Relaxed structures from a DFT study of Mg substituting for Rh at the Σ3 (112)[1-10] symmetric tilt grain boundary in CsCl-type RhAl

They can include metastable forms and reference structures, such as a clean host or a free molecule. Learned potentials proposed many of the starting structures, and made any amorphous part.

A periodic cell (Al96MgRh95), relaxed in r2SCAN with the first 24 atoms held:
192
Lattice="8.4246 5.159 0 -8.4246 5.159 0 0 0 29.5467" pbc="T T T"
Rh -2.107 2.631 0
Rh 2.106 2.631 0
Al -6.319 5.204 0
Al -2.106 5.204 0
Al 2.106 5.204 0
Al 6.318 5.204 0
Rh -2.106 7.79 0
Rh 2.106 7.79 0
Al 0 1.769 1.339
Al -4.212 6.928 1.339
Al 0 6.928 1.339
Al 4.212 6.928 1.339
Rh -4.213 4.329 1.374
Rh 0 4.329 1.374
Rh 4.213 4.329 1.374
Rh 0 9.488 1.374
Al 0 1.769 28.207
Rh -4.213 4.329 28.173
Rh 0 4.329 28.173
Rh 4.213 4.329 28.173
Al -4.212 6.928 28.207
Al 0 6.928 28.207
Al 4.212 6.928 28.207
Rh 0 9.488 28.173
Al -2.105 3.461 2.479
Al 2.107 3.46 2.479
Rh -6.318 6.054 2.509
Rh -2.105 6.054 2.509
Rh 2.107 6.054 2.509
Rh 6.32 6.054 2.509
Al -2.105 8.619 2.48
Al 2.107 8.62 2.479
Al 0.002 0.018 3.725
Al -4.21 5.178 3.726
Al 0.002 5.177 3.725
Al 4.215 5.177 3.725
Rh -4.211 2.592 3.771
Rh 0.002 2.591 3.774
Rh 4.214 2.592 3.774
Rh 0.001 7.75 3.774
Al -2.104 1.728 4.941
Al 2.11 1.728 4.942
Al -2.104 6.887 4.942
Al 2.109 6.887 4.941
Rh -6.316 4.312 4.952
Rh -2.103 4.312 4.952
Rh 2.108 4.311 4.953
Rh 6.322 4.311 4.954
Rh 0.004 0.863 6.173
Al -4.208 3.448 6.165
Al 0.004 3.449 6.172
Al 4.216 3.449 6.171
Rh -4.208 6.023 6.174
Rh 0.003 6.022 6.173
Rh 4.216 6.021 6.171
Al 0.004 8.608 6.172
Rh -2.1 2.582 7.383
Rh 2.112 2.583 7.387
Al -6.313 5.162 7.38
Al -2.101 5.162 7.38
Al 2.111 5.162 7.382
Al 6.324 5.162 7.382
Rh -2.102 7.742 7.388
Rh 2.111 7.741 7.382
Al 0.007 1.715 8.591
Rh -4.206 4.298 8.579
Rh 0.004 4.305 8.594
Rh 4.218 4.3 8.595
Al -4.206 6.881 8.606
Al 0.006 6.874 8.591
Al 4.219 6.873 8.588
Rh 0.008 9.463 8.593
Al -2.103 3.442 9.827
Al 2.121 3.438 9.825
Rh -6.305 6.01 9.814
Rh -2.105 6.011 9.815
Rh 2.114 6.012 9.814
Rh 6.325 6.012 9.814
Al -2.106 8.597 9.826
Al 2.118 8.601 9.827
Rh -4.204 2.574 10.983
Rh -0.005 2.579 10.979
Al -4.204 5.136 11.004
Al -0.002 5.143 11.043
Al 4.22 5.144 11.028
Rh 0.023 7.739 10.98
Al 0.018 10.303 11.043
Rh -4.204 7.708 11.06
Al 2.044 1.736 12.247
Al -2.026 6.895 12.247
Al -2.089 1.712 12.284
Rh -6.26 4.304 12.29
Rh -2.147 4.302 12.289
Rh 2.103 4.276 12.255
Rh 6.339 4.275 12.256
Al 2.107 6.872 12.284
Rh 0.005 0.838 13.388
Al -4.203 3.291 13.415
Al -0.005 3.398 13.426
Al 4.22 3.531 13.435
Rh 0.014 5.997 13.388
Rh 4.222 5.995 13.381
Al 0.023 8.556 13.426
Mg -4.202 6.037 13.601
Rh -2.095 2.531 14.779
Rh 2.117 2.533 14.754
Al -6.442 5.088 14.842
Al -1.962 5.087 14.841
Al 2.109 5.12 14.778
Al 6.337 5.119 14.778
Rh -2.094 7.69 14.754
Rh 2.121 7.691 14.779
Al -4.203 3.398 16.098
Al 0.017 3.391 16.124
Al 4.221 3.364 16.11
Rh -4.204 5.952 16.142
Rh 4.222 5.983 16.144
Al 0.002 8.55 16.124
Rh -0.016 0.845 16.17
Rh 0.034 6.005 16.169
Al 2.117 1.702 17.246
Al -2.101 6.861 17.245
Al -2.115 1.703 17.267
Rh -6.313 4.269 17.3
Rh -2.096 4.269 17.3
Rh 2.118 4.263 17.291
Rh 6.323 4.262 17.291
Al 2.132 6.862 17.267
Al -4.205 5.144 18.513
Al 0.013 5.144 18.512
Al 4.219 5.145 18.502
Al 0.001 10.303 18.512
Rh -4.205 2.575 18.553
Rh 0.006 2.572 18.556
Rh -4.205 7.729 18.55
Rh 0.009 7.73 18.556
Al -2.097 3.434 19.73
Al 2.114 3.435 19.722
Rh -6.312 6.011 19.733
Rh -2.1 6.011 19.732
Rh 2.115 6.012 19.736
Rh 6.322 6.011 19.736
Al -2.101 8.594 19.722
Al 2.11 8.593 19.73
Al 0.006 1.715 20.953
Rh -4.207 4.301 20.956
Rh 0.006 4.301 20.955
Rh 4.218 4.302 20.954
Al -4.207 6.875 20.952
Al 0.005 6.874 20.953
Al 4.218 6.875 20.954
Rh 0.005 9.46 20.955
Rh -2.102 2.582 22.166
Rh 2.111 2.582 22.164
Al -6.314 5.162 22.164
Al -2.101 5.162 22.164
Al 2.112 5.161 22.165
Al 6.322 5.161 22.165
Rh -2.102 7.741 22.163
Rh 2.111 7.741 22.167
Rh 0.003 0.862 23.374
Al -4.209 3.449 23.378
Al 0.004 3.448 23.376
Al 4.216 3.448 23.375
Rh -4.209 6.021 23.373
Rh 0.004 6.021 23.374
Rh 4.216 6.021 23.375
Al 0.003 8.607 23.376
Al -2.104 1.727 24.606
Al 2.109 1.727 24.604
Rh -6.316 4.312 24.595
Rh -2.103 4.312 24.595
Rh 2.109 4.311 24.595
Rh 6.321 4.311 24.595
Al -2.104 6.886 24.604
Al 2.109 6.886 24.605
Al 0.002 0.018 25.822
Rh -4.211 2.591 25.774
Rh 0.001 2.592 25.773
Rh 4.214 2.591 25.773
Al -4.211 5.177 25.822
Al 0.002 5.177 25.822
Al 4.214 5.177 25.822
Rh 0.001 7.75 25.773
Rh -6.318 6.054 27.038
Rh -2.105 6.054 27.038
Rh 2.107 6.053 27.038
Rh 6.32 6.054 27.038
Al -2.106 3.461 27.067
Al 2.107 3.46 27.067
Al -2.105 8.619 27.067
Al 2.107 8.62 27.067

A periodic cell (Al96MgRh95), relaxed in r2SCAN with the first 24 atoms held:
192
Lattice="8.4246 5.159 0 -8.4246 5.159 0 0 0 29.5467" pbc="T T T"
Rh -2.107 2.631 0
Rh 2.106 2.631 0
Al -6.319 5.204 0
Al -2.106 5.204 0
Al 2.106 5.204 0
Al 6.318 5.204 0
Rh -2.106 7.79 0
Rh 2.106 7.79 0
Al 0 1.769 1.339
Al -4.212 6.928 1.339
Al 0 6.928 1.339
Al 4.212 6.928 1.339
Rh -4.213 4.329 1.374
Rh 0 4.329 1.374
Rh 4.213 4.329 1.374
Rh 0 9.488 1.374
Al 0 1.769 28.207
Rh -4.213 4.329 28.173
Rh 0 4.329 28.173
Rh 4.213 4.329 28.173
Al -4.212 6.928 28.207
Al 0 6.928 28.207
Al 4.212 6.928 28.207
Rh 0 9.488 28.173
Al -2.105 3.46 2.475
Al 2.107 3.46 2.477
Rh -6.318 6.054 2.506
Rh -2.105 6.055 2.505
Rh 2.107 6.054 2.506
Rh 6.319 6.054 2.506
Al -2.105 8.619 2.477
Al 2.107 8.619 2.477
Al 0.002 0.018 3.722
Al -4.211 5.178 3.721
Al 0.003 5.178 3.721
Al 4.214 5.178 3.722
Rh -4.211 2.591 3.77
Rh 0.001 2.591 3.77
Rh 4.213 2.592 3.769
Rh 0.002 7.751 3.77
Al -2.104 1.727 4.936
Al 2.108 1.728 4.936
Rh -6.316 4.312 4.947
Rh -2.104 4.312 4.941
Rh 2.109 4.312 4.947
Rh 6.321 4.313 4.946
Al -2.104 6.888 4.935
Al 2.109 6.887 4.936
Rh 0.004 0.862 6.168
Al -4.209 3.449 6.163
Al 0.004 3.448 6.163
Al 4.216 3.45 6.165
Rh -4.21 6.022 6.164
Rh 0.005 6.022 6.164
Rh 4.216 6.021 6.168
Al 0.004 8.609 6.165
Rh -2.102 2.583 7.371
Rh 2.111 2.584 7.374
Al -6.314 5.163 7.376
Al -2.101 5.156 7.356
Al 2.111 5.163 7.376
Al 6.323 5.162 7.374
Rh -2.101 7.743 7.37
Rh 2.111 7.743 7.374
Al 0.006 1.717 8.587
Rh -4.207 4.3 8.58
Rh 0.007 4.3 8.58
Rh 4.219 4.305 8.586
Al -4.211 6.877 8.578
Al 0.01 6.877 8.578
Al 4.218 6.876 8.587
Rh 0.005 9.464 8.586
Al -2.099 3.429 9.812
Al 2.108 3.44 9.811
Rh -6.311 6.015 9.805
Rh -2.099 6 9.765
Rh 2.112 6.016 9.805
Rh 6.325 6.01 9.806
Al -2.099 8.606 9.816
Al 2.118 8.599 9.811
Rh 0.005 2.57 10.987
Al -4.196 5.149 11.026
Al -0.001 5.149 11.025
Al 4.228 5.15 11.037
Rh -4.204 7.739 10.968
Rh 0.007 7.739 10.968
Rh 4.223 7.73 10.987
Al -0.002 10.309 11.037
Al -2.098 6.83 12.144
Rh -2.098 4.25 12.246
Rh -6.281 4.283 12.233
Rh 2.086 4.283 12.232
Al -2.098 1.681 12.281
Al 2.122 1.703 12.289
Rh 6.327 4.221 12.326
Al 2.107 6.862 12.289
Rh 0.022 0.83 13.391
Al -4.204 3.401 13.424
Al 0.01 3.4 13.424
Al 4.115 3.435 13.372
Rh -4.137 6.042 13.37
Rh -0.056 6.042 13.369
Rh 4.208 5.99 13.392
Al 0.114 8.593 13.371
Rh -2.096 2.514 14.773
Rh 2.102 2.579 14.773
Al -2.094 4.969 14.773
Al -6.24 5.165 14.773
Al 2.047 5.165 14.773
Al 6.328 5.184 14.774
Mg -2.099 7.563 14.773
Rh 2.133 7.739 14.773
Al -4.205 3.403 16.122
Al 0.01 3.402 16.122
Rh 0.022 0.831 16.156
Al 4.114 3.437 16.174
Rh -4.138 6.044 16.177
Rh -0.058 6.044 16.178
Rh 4.208 5.992 16.155
Al 0.114 8.595 16.175
Rh 6.326 4.223 17.221
Al -2.098 1.682 17.266
Al 2.122 1.704 17.257
Rh -6.282 4.284 17.314
Rh -2.098 4.251 17.3
Rh 2.085 4.284 17.315
Al 2.107 6.863 17.258
Al -2.098 6.832 17.403
Al -4.197 5.15 18.521
Al -0.001 5.151 18.521
Al 4.228 5.152 18.509
Al -0.002 10.31 18.51
Rh -4.201 2.572 18.559
Rh 0.004 2.572 18.559
Rh -4.205 7.74 18.579
Rh 0.007 7.74 18.579
Al -2.099 3.43 19.735
Al 2.108 3.441 19.736
Rh -6.311 6.017 19.741
Rh 2.112 6.018 19.741
Rh 6.325 6.011 19.741
Al -2.1 8.607 19.731
Al 2.118 8.6 19.736
Rh -2.1 6.001 19.782
Al 0.006 1.718 20.959
Rh -4.208 4.301 20.966
Rh 0.006 4.301 20.966
Rh 4.218 4.306 20.96
Al -4.211 6.878 20.969
Al 0.01 6.878 20.969
Al 4.218 6.877 20.959
Rh 0.005 9.465 20.96
Rh -2.102 2.584 22.175
Rh 2.111 2.585 22.173
Al -6.314 5.164 22.171
Al -2.101 5.157 22.191
Al 2.111 5.164 22.171
Al 6.323 5.163 22.173
Rh -2.101 7.744 22.177
Rh 2.111 7.743 22.173
Rh 0.004 0.863 23.378
Al -4.209 3.449 23.384
Al 0.003 3.449 23.384
Al 4.216 3.451 23.382
Rh -4.21 6.022 23.383
Rh 0.005 6.022 23.383
Rh 4.216 6.022 23.379
Al 0.004 8.61 23.382
Al -2.103 1.728 24.61
Al 2.108 1.728 24.61
Rh -6.316 4.312 24.6
Rh -2.104 4.313 24.606
Rh 2.109 4.312 24.6
Rh 6.321 4.313 24.601
Al -2.104 6.888 24.612
Al 2.109 6.887 24.61
Al 0.002 0.019 25.824
Rh -4.211 2.592 25.777
Rh 0.001 2.592 25.777
Rh 4.213 2.593 25.777
Al -4.211 5.178 25.826
Al 0.003 5.178 25.826
Al 4.214 5.178 25.824
Rh 0.002 7.751 25.777
Rh -6.318 6.054 27.041
Rh -2.105 6.055 27.042
Rh 2.107 6.054 27.04
Rh 6.319 6.054 27.04
Al -2.105 3.46 27.072
Al 2.107 3.461 27.07
Al -2.105 8.62 27.07
Al 2.107 8.62 27.069

A periodic cell (Al96MgRh95), relaxed in r2SCAN with the first 24 atoms held:
192
Lattice="8.4246 5.159 0 -8.4246 5.159 0 0 0 29.5467" pbc="T T T"
Rh -2.107 2.631 0
Rh 2.106 2.631 0
Al -6.319 5.204 0
Al -2.106 5.204 0
Al 2.106 5.204 0
Al 6.318 5.204 0
Rh -2.106 7.79 0
Rh 2.106 7.79 0
Al 0 1.769 1.339
Al -4.212 6.928 1.339
Al 0 6.928 1.339
Al 4.212 6.928 1.339
Rh -4.213 4.329 1.374
Rh 0 4.329 1.374
Rh 4.213 4.329 1.374
Rh 0 9.488 1.374
Al 0 1.769 28.207
Rh -4.213 4.329 28.173
Rh 0 4.329 28.173
Rh 4.213 4.329 28.173
Al -4.212 6.928 28.207
Al 0 6.928 28.207
Al 4.212 6.928 28.207
Rh 0 9.488 28.173
Al -2.105 3.461 2.478
Al 2.107 3.46 2.478
Rh -6.318 6.053 2.508
Rh -2.105 6.055 2.505
Rh 2.107 6.053 2.509
Rh 6.319 6.054 2.508
Al -2.105 8.62 2.479
Al 2.107 8.619 2.478
Al 0.001 0.018 3.724
Al -4.21 5.177 3.723
Al 0.002 5.177 3.723
Al 4.215 5.177 3.724
Rh -4.212 2.591 3.772
Rh 0.003 2.591 3.772
Rh 4.213 2.591 3.772
Rh 0.003 7.75 3.772
Al -2.103 1.728 4.938
Al 2.109 1.726 4.942
Rh -6.316 4.31 4.95
Rh -2.103 4.314 4.943
Rh 6.322 4.311 4.949
Al -2.103 6.883 4.932
Al 2.109 6.885 4.942
Rh 2.11 4.31 4.951
Rh 0.004 0.861 6.173
Al -4.209 3.449 6.168
Al 0.004 3.449 6.168
Al 4.215 3.446 6.167
Rh -4.21 6.019 6.17
Rh 0.006 6.019 6.171
Rh 4.217 6.02 6.172
Al 0.006 8.605 6.168
Rh -2.101 2.59 7.369
Rh 2.111 2.58 7.382
Al -6.313 5.157 7.379
Al -2.101 5.159 7.378
Al 2.112 5.157 7.379
Al 6.324 5.167 7.382
Rh -2.101 7.732 7.362
Rh 2.112 7.739 7.382
Al -0.003 1.715 8.591
Rh -4.205 4.3 8.593
Rh 0.005 4.299 8.594
Rh 4.221 4.294 8.586
Al -4.203 6.874 8.598
Al 0.004 6.873 8.598
Al 4.227 6.873 8.591
Rh 0.004 9.454 8.587
Al -2.099 3.431 9.815
Al 2.12 3.427 9.826
Rh -6.303 6.009 9.8
Rh -2.099 6.007 9.813
Rh 2.106 6.008 9.8
Rh 6.326 5.997 9.829
Al -2.098 8.572 9.761
Al 2.107 8.585 9.826
Rh 0.014 2.574 10.995
Al -4.212 5.15 11.04
Al 0.016 5.149 11.04
Al -8.353 5.167 11.004
Al 4.155 5.168 11.004
Rh -4.177 7.748 11.017
Rh -0.018 7.746 11.016
Rh 4.215 7.734 10.995
Al 2.106 1.692 12.297
Al -2.098 1.794 12.283
Rh -6.308 4.26 12.264
Rh -2.097 4.273 12.258
Rh 2.113 4.259 12.265
Mg 6.326 4.305 12.328
Al -2.097 6.787 12.298
Al 2.123 6.851 12.296
Rh -0.03 0.804 13.386
Al -4.208 3.383 13.443
Al 0.012 3.382 13.443
Rh -4.214 5.977 13.4
Rh 0.02 5.978 13.401
Rh 4.26 5.963 13.385
Al 4.139 3.346 13.493
Al 0.091 8.505 13.491
Rh -2.096 2.545 14.781
Rh 2.107 2.535 14.803
Al -6.309 5.122 14.782
Al -2.096 5.127 14.782
Al 2.118 5.122 14.782
Rh -2.095 7.718 14.77
Rh 2.125 7.695 14.802
Al 6.327 5.143 14.906
Al -4.204 3.406 16.122
Al 0.009 3.405 16.122
Al 4.227 3.402 16.139
Al 0.003 8.56 16.137
Rh 0.016 0.842 16.156
Rh -4.196 6.003 16.16
Rh 0.003 6.002 16.16
Rh 4.214 6.002 16.157
Al -2.098 1.713 17.27
Al 2.119 1.708 17.27
Rh -6.311 4.275 17.298
Rh -2.098 4.271 17.291
Rh 2.115 4.275 17.298
Rh 6.326 4.273 17.317
Al -2.097 6.863 17.27
Al 2.109 6.867 17.271
Al -8.413 5.154 18.515
Al -4.206 5.151 18.509
Al 0.008 5.151 18.509
Al 4.215 5.154 18.515
Rh -4.205 2.578 18.558
Rh 0.007 2.578 18.558
Rh -4.202 7.736 18.564
Rh 0.005 7.737 18.564
Al -2.1 3.44 19.727
Al 2.113 3.442 19.729
Rh -6.311 6.017 19.74
Rh -2.1 6.012 19.738
Rh 2.112 6.017 19.74
Rh 6.325 6.016 19.74
Al -2.1 8.596 19.741
Al 2.113 8.601 19.729
Al 0.006 1.72 20.957
Rh -4.207 4.306 20.958
Rh 0.006 4.306 20.958
Rh 4.218 4.306 20.96
Al -4.207 6.878 20.959
Al 0.005 6.877 20.959
Al 4.218 6.879 20.957
Rh 0.006 9.465 20.96
Rh -2.102 2.585 22.168
Rh 2.111 2.585 22.168
Al -6.313 5.165 22.169
Al -2.102 5.163 22.169
Al 2.111 5.165 22.169
Al 6.323 5.165 22.169
Rh -2.101 7.743 22.171
Rh 2.111 7.744 22.168
Rh 0.004 0.864 23.377
Al -4.209 3.451 23.378
Al 0.004 3.451 23.378
Al 4.215 3.451 23.379
Rh -4.208 6.023 23.377
Rh 0.004 6.023 23.377
Rh 4.216 6.024 23.377
Al 0.004 8.61 23.379
Al -2.103 1.729 24.607
Al 2.109 1.729 24.607
Rh -6.316 4.313 24.597
Rh -2.103 4.313 24.597
Rh 2.109 4.313 24.597
Rh 6.321 4.313 24.598
Al -2.103 6.888 24.608
Al 2.109 6.888 24.607
Al 0.002 0.02 25.823
Rh -4.211 2.593 25.775
Rh 0.001 2.593 25.775
Rh 4.214 2.593 25.775
Al -4.21 5.178 25.823
Al 0.002 5.178 25.823
Al 4.214 5.178 25.823
Rh 0.002 7.752 25.775
Rh -6.317 6.055 27.039
Rh -2.105 6.055 27.039
Rh 2.107 6.055 27.039
Rh 6.319 6.055 27.039
Al -2.106 3.461 27.068
Al 2.107 3.461 27.068
Al -2.105 8.62 27.069
Al 2.107 8.62 27.068

A slab (Al96MgRh95), relaxed in r2SCAN with the first 24 atoms held:
192
Lattice="8.4246 5.159 0 -8.4246 5.159 0 0 0 41.01" pbc="T T F"
Rh -4.213 4.344 18.525
Rh 0 4.344 18.525
Rh 4.213 4.344 18.525
Rh 0 9.503 18.525
Al 0 1.785 18.557
Al -4.212 6.944 18.557
Al 0 6.944 18.557
Al 4.212 6.944 18.557
Rh -2.107 2.648 19.896
Rh 2.106 2.648 19.896
Al -6.319 5.22 19.896
Al -2.106 5.22 19.896
Al 2.106 5.22 19.896
Al 6.318 5.22 19.896
Rh -2.106 7.807 19.896
Rh 2.106 7.807 19.896
Al 0 1.784 21.236
Al -4.212 6.943 21.236
Al 0 6.943 21.236
Al 4.212 6.943 21.236
Rh -4.213 4.344 21.27
Rh 0 4.344 21.27
Rh 4.213 4.344 21.27
Rh 0 9.503 21.27
Al 0.002 3.425 6.516
Al -0.016 8.585 6.517
Rh -0.026 0.839 6.606
Al 4.207 3.469 6.592
Al -4.218 3.633 6.563
Rh 0.015 5.996 6.606
Rh -4.218 6.085 6.59
Al 2.084 1.679 7.534
Al -2.094 6.838 7.534
Al -2.128 1.654 7.559
Rh -6.324 4.218 7.645
Rh -2.113 4.218 7.646
Al 2.116 6.813 7.56
Rh 2.121 4.249 7.679
Rh 6.292 4.25 7.68
Al 4.206 5.185 8.767
Rh 4.206 7.703 8.85
Rh -0.009 2.575 8.928
Rh 4.206 2.584 8.939
Al -4.219 5.183 8.869
Al -0.008 5.159 8.869
Al 8.421 5.159 8.87
Rh -0.003 7.734 8.929
Al -2.12 3.445 10.039
Al 2.109 8.604 10.039
Al 2.101 3.445 10.054
Rh -6.325 6.027 10.1
Rh -2.11 6.027 10.099
Rh 2.115 6.026 10.098
Rh 6.298 6.027 10.098
Al -2.112 8.604 10.055
Al -0.012 1.727 11.298
Rh -4.217 4.31 11.306
Rh -0.003 4.31 11.307
Rh 4.207 4.312 11.305
Al -4.217 6.889 11.308
Al 0.002 6.886 11.298
Al 4.207 6.892 11.282
Rh -0.008 9.47 11.308
Rh -2.113 2.607 12.517
Rh 2.1 2.602 12.524
Al -6.323 5.179 12.504
Al -2.109 5.179 12.504
Al 2.105 5.178 12.503
Al 6.311 5.178 12.503
Rh -2.109 7.762 12.524
Rh 2.104 7.766 12.517
Rh -0.006 0.88 13.724
Al -4.216 3.468 13.723
Al -0.004 3.466 13.723
Al 4.209 3.47 13.719
Rh -4.216 6.041 13.729
Rh -0.001 6.039 13.724
Rh 4.209 6.042 13.72
Al -0.003 8.625 13.723
Al -2.11 1.747 14.948
Rh -6.321 4.332 14.945
Rh -2.109 4.332 14.945
Rh 2.104 4.332 14.945
Rh 6.315 4.333 14.946
Al 2.104 6.906 14.948
Al 2.103 1.747 14.951
Al -2.108 6.906 14.951
Rh -4.214 2.609 16.123
Rh -0.002 2.61 16.124
Rh 4.211 2.611 16.125
Rh -0.001 7.768 16.124
Al -0.003 0.036 16.17
Al -4.214 5.195 16.172
Al -0.001 5.195 16.17
Al 4.21 5.196 16.169
Al -2.107 3.477 17.414
Al 2.106 3.477 17.414
Rh -6.32 6.07 17.387
Rh -2.107 6.07 17.388
Rh 2.105 6.07 17.388
Rh 6.317 6.07 17.388
Al -2.107 8.636 17.414
Al 2.105 8.636 17.414
Al -2.107 3.475 22.377
Al 2.105 3.475 22.377
Rh -6.32 6.068 22.406
Rh -2.107 6.068 22.406
Rh 2.105 6.068 22.406
Rh 6.317 6.069 22.406
Al -2.107 8.634 22.377
Al 2.105 8.634 22.377
Al -0.002 0.033 23.625
Al -4.215 5.192 23.625
Al -0.003 5.192 23.625
Al 4.21 5.191 23.624
Rh -4.215 2.607 23.671
Rh -0.002 2.607 23.671
Rh 4.21 2.606 23.67
Rh -0.002 7.766 23.671
Al -2.109 1.741 24.84
Al 2.103 1.741 24.84
Al -2.11 6.9 24.84
Al 2.103 6.9 24.84
Rh -6.322 4.325 24.852
Rh -2.11 4.325 24.851
Rh 2.103 4.325 24.851
Rh 6.315 4.325 24.85
Rh -0.004 0.878 26.072
Al -4.217 3.462 26.075
Al -0.004 3.462 26.075
Al 4.208 3.461 26.07
Rh -4.217 6.036 26.072
Rh -0.005 6.037 26.071
Rh 4.208 6.037 26.069
Al -0.005 8.621 26.075
Rh -2.112 2.592 27.281
Rh 2.101 2.592 27.279
Al -6.324 5.172 27.282
Al -2.112 5.173 27.282
Al 2.1 5.172 27.279
Al 6.314 5.172 27.279
Rh -2.112 7.751 27.279
Rh 2.1 7.751 27.281
Al -0.005 1.729 28.511
Rh -4.219 4.313 28.492
Rh -0.007 4.314 28.49
Rh 4.205 4.314 28.48
Al -4.218 6.887 28.509
Al -0.009 6.888 28.511
Al 4.206 6.886 28.508
Rh -0.007 9.473 28.49
Al -2.112 3.436 29.716
Al 2.099 3.437 29.716
Rh -6.326 6.015 29.703
Rh -2.113 6.015 29.703
Rh 2.096 6.015 29.701
Rh 6.313 6.015 29.701
Al -2.114 8.597 29.715
Al 2.098 8.595 29.716
Rh -0.004 2.581 30.91
Rh 4.204 2.585 30.9
Rh -0.014 7.741 30.91
Rh 4.204 7.728 30.913
Al 4.204 5.148 30.952
Al -4.22 5.156 30.967
Al -0.01 5.154 30.975
Al -0.006 10.312 30.975
Al -2.109 1.696 32.14
Rh -6.327 4.268 32.1
Rh -2.115 4.27 32.1
Rh 2.107 4.285 32.104
Rh 6.299 4.287 32.103
Al 2.092 6.855 32.139
Al 2.103 1.705 32.151
Al -2.12 6.865 32.152
Rh -4.22 5.956 33.338
Rh 0.005 0.786 33.351
Al -4.219 3.425 33.439
Rh -0.019 5.946 33.351
Rh 4.203 5.936 33.356
Al 0.005 3.393 33.488
Al 4.204 3.379 33.496
Al -0.021 8.553 33.486
Rh -2.105 2.51 34.438
Rh 2.099 2.535 34.428
Rh -2.114 7.694 34.427
Rh 2.091 7.668 34.438
Al -6.297 5.109 34.524
Al -2.144 5.107 34.525
Al 2.048 5.121 34.513
Al 6.359 5.121 34.512
Mg 4.205 7.068 35.818
